Calculated properties

free pair of neutral beryllium and sulfur atoms, lowest electronic state found, unrestricted calculation / scalar-relativistic r²SCAN / net number of unpaired electrons at 0.7 Å 0.00 / net number of unpaired electrons at 0.8 Å 0.00 / net number of unpaired electrons at 0.9 Å 0.00 / net number of unpaired electrons at 1 Å 0.00 / net number of unpaired electrons at 1.1 Å 0.00 / net number of unpaired electrons at 1.2 Å 0.00
a free neutral Bi atom, lowest spin-unrestricted state found / scalar-relativistic r²SCAN (remark: lacks spin-orbit coupling, which matters here) / net number of unpaired spins 3
free pair of neutral phosphorus and ruthenium atoms, lowest electronic state found, unrestricted calculation / scalar-relativistic MP2 (remark: unlike r2SCAN's) / net number of unpaired electrons at 0.7 Å 1 / net number of unpaired electrons at 0.9 Å 1 / net number of unpaired electrons at 2 Å 1
free pair of neutral tellurium and mercury atoms, lowest electronic state found, unrestricted calculation / scalar-relativistic ωB97M-V (remark: unlike r2SCAN's) / net number of unpaired electrons at 0.7 Å 2 / net number of unpaired electrons at 2.6 Å 0.00
free pair of neutral molybdenum and silver atoms, lowest electronic state found, unrestricted calculation / scalar-relativistic Hartree-Fock (remark: unlike r2SCAN's) / net number of unpaired electrons at 0.35 Å 5 / net number of unpaired electrons at 0.45 Å 7 / net number of unpaired electrons at 0.6 Å 5 / net number of unpaired electrons at 0.7 Å 5 / net number of unpaired electrons at 0.9 Å 5
free pair of neutral sulfur and scandium atoms, lowest electronic state found, unrestricted calculation / scalar-relativistic MP2 (remark: less sure, as one determinant describes the pair poorly; unlike r2SCAN's) / net number of unpaired electrons at 1.1 Å 3
free pair of neutral chromium and tin atoms, lowest electronic state found, unrestricted calculation / scalar-relativistic LDA (remark: unlike r2SCAN's) / net number of unpaired electrons at 1.3 Å 2 / net number of unpaired electrons at 1.4 Å 2
free pair of neutral germanium and rubidium atoms, lowest electronic state found, unrestricted calculation / scalar-relativistic ωB97M-V (remark: unlike r2SCAN's) / net number of unpaired electrons at 0.5 Å 1 / net number of unpaired electrons at 2.2 Å 1
free pair of neutral neon and iodine atoms, lowest electronic state found, unrestricted calculation / scalar-relativistic LDA (remark: unlike r2SCAN's) / net number of unpaired electrons at 0.2 Å 1
free pair of neutral iron and nickel atoms, lowest electronic state found, unrestricted calculation / scalar-relativistic MP2 (remark: unlike r2SCAN's) / net number of unpaired electrons at 1.3 Å 2 / net number of unpaired electrons at 2 Å 6
free pair of neutral magnesium and indium atoms, lowest electronic state found, unrestricted calculation / scalar-relativistic r²SCAN / net number of unpaired electrons at 0.2 Å 1 / net number of unpaired electrons at 0.25 Å 1 / net number of unpaired electrons at 0.3 Å 1 / net number of unpaired electrons at 0.35 Å 1 / net number of unpaired electrons at 0.4 Å 1 / net number of unpaired electrons at 0.45 Å 1
pair of neutral Sc atoms in vacuum, lowest electronic state found, unrestricted calculation / scalar-relativistic CCSD(T) (remark: unlike r2SCAN's) / net number of unpaired electrons at 0.9 Å 2 / net number of unpaired electrons at 1.4 Å 0.00 / net number of unpaired electrons at 1.5 Å 0.00 / net number of unpaired electrons at 1.6 Å 0.00 / net number of unpaired electrons at 2 Å 0.00 / net number of unpaired electrons at 2.2 Å 0.00
free pair of neutral niobium and lanthanum atoms, lowest electronic state found, unrestricted calculation / scalar-relativistic Hartree-Fock (remark: unlike r2SCAN's) / net number of unpaired electrons at 2.2 Å 4
an isolated pair of neutral V and Ge atoms, lowest electronic state found, spin-unrestricted / scalar-relativistic CCSD(T) (remark: unlike r2SCAN's) / net number of unpaired electrons at 1 Å 3
an isolated pair of neutral C and Tc atoms, lowest electronic state found, spin-unrestricted / scalar-relativistic ωB97M-V (remark: unlike r2SCAN's) / net number of unpaired electrons at 1.3 Å 1 / net number of unpaired electrons at 1.4 Å 1
an isolated pair of neutral Br and Rh atoms, lowest electronic state found, spin-unrestricted / scalar-relativistic r²SCAN / net number of unpaired electrons at 1 Å 0.00 / net number of unpaired electrons at 1.1 Å 2 / net number of unpaired electrons at 1.2 Å 2 / net number of unpaired electrons at 1.3 Å 2 / net number of unpaired electrons at 1.4 Å 2 / net number of unpaired electrons at 1.5 Å 2
neutral gas-phase La atom, lowest-energy UKS solution found / scalar-relativistic PBE0 / net number of unpaired spins 1
an isolated pair of neutral Fe and Y atoms, lowest electronic state found, spin-unrestricted / scalar-relativistic r²SCAN / net number of unpaired electrons at 0.25 Å 1 / net number of unpaired electrons at 0.3 Å 1 / net number of unpaired electrons at 0.35 Å 3 / net number of unpaired electrons at 0.4 Å 3 / net number of unpaired electrons at 0.45 Å 3 / net number of unpaired electrons at 0.5 Å 1
free pair of neutral hydrogen and carbon atoms, lowest electronic state found, unrestricted calculation / scalar-relativistic PBE0 (remark: unlike r2SCAN's) / net number of unpaired electrons at 0.25 Å 1 / net number of unpaired electrons at 0.3 Å 1 / net number of unpaired electrons at 0.35 Å 1 / net number of unpaired electrons at 0.4 Å 1 / net number of unpaired electrons at 0.45 Å 1 / net number of unpaired electrons at 0.5 Å 1
free pair of neutral ruthenium and cadmium atoms, lowest electronic state found, unrestricted calculation / scalar-relativistic ωB97M-V (remark: unlike r2SCAN's) / net number of unpaired electrons at 0.8 Å 0.00 / net number of unpaired electrons at 1.6 Å 0.00 / net number of unpaired electrons at 2.2 Å 2 / net number of unpaired electrons at 2.4 Å 2
an isolated pair of neutral Li and Cl atoms, lowest electronic state found, spin-unrestricted / scalar-relativistic r²SCAN (remark: spin-contaminated, so the true ground state's may differ) / net number of unpaired electrons at 0.05 Å 0.00 / net number of unpaired electrons at 0.07 Å 0.00
an isolated pair of neutral I and Ba atoms, lowest electronic state found, spin-unrestricted / scalar-relativistic LDA (remark: unlike r2SCAN's) / net number of unpaired electrons at 1.3 Å 1
an isolated pair of neutral Ga and Ir atoms, lowest electronic state found, spin-unrestricted / scalar-relativistic r²SCAN / net number of unpaired electrons at 0.35 Å 2 / net number of unpaired electrons at 0.4 Å 2 / net number of unpaired electrons at 0.45 Å 2 / net number of unpaired electrons at 0.5 Å 0.00 / net number of unpaired electrons at 0.6 Å 0.00 / net number of unpaired electrons at 0.7 Å 0.00
free pair of neutral helium and iron atoms, lowest electronic state found, unrestricted calculation / scalar-relativistic MP2 (remark: unlike r2SCAN's) / net number of unpaired electrons at 0.7 Å 2
an isolated pair of neutral Sc and Kr atoms, lowest electronic state found, spin-unrestricted / scalar-relativistic r²SCAN / net number of unpaired electrons at 1.2 Å 3 / net number of unpaired electrons at 1.3 Å 1 / net number of unpaired electrons at 1.4 Å 1 / net number of unpaired electrons at 1.5 Å 1 / net number of unpaired electrons at 1.6 Å 1 / net number of unpaired electrons at 1.8 Å 1
free pair of neutral nitrogen and lead atoms, lowest electronic state found, unrestricted calculation / scalar-relativistic r²SCAN / net number of unpaired electrons at 0.2 Å 1 / net number of unpaired electrons at 0.25 Å 1 / net number of unpaired electrons at 0.3 Å 1 / net number of unpaired electrons at 0.35 Å 1 / net number of unpaired electrons at 0.4 Å 1 / net number of unpaired electrons at 0.45 Å 1
free pair of neutral argon and cobalt atoms, lowest electronic state found, unrestricted calculation / scalar-relativistic r²SCAN (remark: spin-contaminated, so the true ground state's may differ) / net number of unpaired electrons at 1.8 Å 1
free pair of neutral palladium and bismuth atoms, lowest electronic state found, unrestricted calculation / scalar-relativistic ωB97M-V (remark: unlike r2SCAN's) / net number of unpaired electrons at 0.6 Å 3 / net number of unpaired electrons at 1.3 Å 1 / net number of unpaired electrons at 2.2 Å 3
free pair of neutral oxygen and germanium atoms, lowest electronic state found, unrestricted calculation / scalar-relativistic CCSD(T) (remark: unlike r2SCAN's) / net number of unpaired electrons at 0.5 Å 0.00
free pair of neutral potassium and scandium atoms, lowest electronic state found, unrestricted calculation / scalar-relativistic MP2 (remark: unlike r2SCAN's) / net number of unpaired electrons at 0.25 Å 0.00
free pair of neutral aluminum and iron atoms, lowest electronic state found, unrestricted calculation / scalar-relativistic r²SCAN / net number of unpaired electrons at 1 Å 1 / net number of unpaired electrons at 1.1 Å 1 / net number of unpaired electrons at 1.2 Å 3 / net number of unpaired electrons at 1.3 Å 3 / net number of unpaired electrons at 1.4 Å 3 / net number of unpaired electrons at 1.5 Å 3
free pair of neutral strontium and yttrium atoms, lowest electronic state found, unrestricted calculation / scalar-relativistic r²SCAN (remark: spin-contaminated, so the true ground state's may differ) / net number of unpaired electrons at 2.6 Å 3 / net number of unpaired electrons at 2.8 Å 1 / net number of unpaired electrons at 3 Å 1